At the r2SCAN+D3(BJ) level, triclinic Sc2Si4O11 (space group P-1) (under uniaxial strain of +1.6% in the [100] direction, other dimensions fixed) (remark: doubtful) shows an electron effective mass m* of 1.52 m0.
At the SCAN level, orthorhombic Ba2CuO3 (space group Immm) (+1.2% biaxial strain parallel to (001)) shows a calculated band gap of 0.00 eV.
According to MVS, GaBr2I (space group P63/mmc) has a hole effective mass mh* harmonically averaged over directions of 1.225 m0.
According to DFT (r2SCAN), Rh6PdCu (space group C2/m) has an average of the 12 shortest interatomic distances from the Pd site of 2.699 Å.
At the DFT-PBEsol level, orthorhombic Mg2VO3 (space group Immm) (uniaxially strained by -1% along [010]) shows a highest spin magnetic moment among all atomic sites of 2.291 Bohr magnetons, an E(ε) − E(0) of 1.033 meV atom⁻¹ and a σ (uniaxial, tension positive) of -3.425 GPa.
According to DFT-PBEsol, tetragonal SmMn2Sn2 (space group I4/mmm) (remark: not the ground state) has a mass per unit volume of 7.629 g/cc, an average distance from each atom to its closest neighbor of 2.765 Å, a lattice constant a of 4.286 Å, a c-axis length of 11.80 Å and an average of the 5 shortest interatomic distances from the Sn site of 2.672 Å.
At the DFT-PBEsol level, tetragonal Ti4ZnRh (space group P4/nmm) (uniaxially strained by -1.5% along [110]) shows a calculated band gap of 0.00 eV.
According to hybrid DFT (HSE06), monoclinic FeSbTe (space group P21/c) (uniaxially strained by +2.25% along [100]) has a distance from iron to the furthest atom in its first coordination sphere of 2.629 Å and a mean ε_trans of -0.420 %.